Calculations on the reaction O-H* + MoF6 → O-MoF5* + HF on Cu2O(100) with 5.6 bridging OH per nm² (a model of copper's native oxide) (1.43 nm² cell) with optB88-vdW//r2SCAN+rVV10 (remark: r2SCAN+rVV10 missed its lab check on barriers; a spin crossing wasn't calculated; a structure isn't fully relaxed; an electron probably moves on adsorption; the adsorbed molecule is an ion) yield a ΔE‡ (from the adsorbed state) of 0.69 eV.

With ωB97M-V//ωB97X-D3(BJ), we obtain for the gas-phase reaction Ru(C2H5)Cp(CO) + Si(CH3)(OSiH3)3 → Ru(Si(OSiH3)3)(C2H5)(CH3)Cp(CO) (second reactant: a molecular model of a methyl; surface modeled: a low-k organosilicate) (remark: not checked against measurements; another of the model's groups binds in the highest saddle, which may lie too low; part of the path wasn't followed, so the barrier may be higher) an enthalpy of activation at 298 K (singlet pathway, from separated reactants) of 64.0 kJ/mol.

Calculations on NiAl (110) surface, bare before adsorption, with 13.0 × 10¹⁴ F atoms/cm² adsorbed (cell area 0.92 nm²) with r2SCAN+rVV10 (remark: a rebuilt layer, which a real surface needn't reach) yield a nbb,broken per simulation cell of 34.

Calculations on Sr-doped polar orthorhombic ZrO2 (Pca2₁) with Sr on 6.25% of cation sites and charge-compensating vacancies on 3.12% of O sites (biaxially strained (+2%) (001) film, one Zr30Sr2O62 special quasi-random supercell, monodomain state, direction 1 the long axis and direction 3 the polar axis, with P measured from fluorite) with DFT-LDA (remark: not checked against measurements) yield a stiffness coefficient C44 of 77 GPa, a stiffness coefficient C55 of 65 GPa and a stiffness coefficient C66 of 87 GPa.

With PBEsol ΔSCF on r2SCAN+rVV10 geometries, we obtain for a C atom (bonded to 3 H and C; one of 4 alike) of intact adsorbed Hf(NEtMe)4 on dried a-SiO2 slab with a free OH coverage of 1.4 nm⁻² and strained Si exposed at the surface (coverage = 0.69/nm2) (remark: its lab check passed, but had no case like this; one small patch, and a learned potential made the glass; the surface is metastable, as it has a lower form; at best metastable, as a reacted form is lower) a C 1s binding energy (referenced to the vacuum level of the adsorbate-free surface, calibrated to one measured line) of 290.17 eV.

Calculations on a surface Zn atom (bonded to 3 O, and to Cl of the adsorbate; 1.6 Å below the adsorbate-free surface's top heavy atom; one of 2 alike) beside reacted MoO2Cl2 (split into ClMoO2 (on Ga and O) and Cl (on Zn)) on clean amorphous InGaZnO4 surface (coverage = 0.86/nm2) with r2SCAN+rVV10 (remark: one small patch, and a learned potential made the glass; other products may be lower) yield a minimum bond distance r_min(Zn–O) of 1.90 Å, a largest bonded Zn–O distance of 2.04 Å and a r(Zn_surf–Cl_ads) of 2.28 Å.

With LAK on r2SCAN geometries, we obtain for ZnO (P63mc) with In on 6.25% of the Zn sites (2.6×10²¹ cm⁻³) (periodic array of neutral dopants, at the undoped r2SCAN lattice, no spin-orbit coupling) (remark: the same calculation in HSE06 missed its lab check) a BM shift (undoped host, RBA, same electron density n) of 1.965 eV, a m*_opt (undoped host, rigid bands, same electron concentration) of 0.579 m0 and an unscreened plasma energy of the undoped host in the rigid-band approximation at the same electron concentration of 2.51 eV.

Calculations on N_O in amorphous Ga-Zn oxide (Ga:Zn = 1:5) (for EF at the conduction band minimum and ½N2 and ½O2 reservoirs, at the oxygen site formerly bound to gallium at 1.82 and 1.84 Å and zinc at 1.98 Å) with r2SCAN meta-GGA (remark: a learned potential made the glass; not checked against measurements, and a related check on crystals missed; one site in one model) yield a formation energy in charge state -1 of 3.77 eV.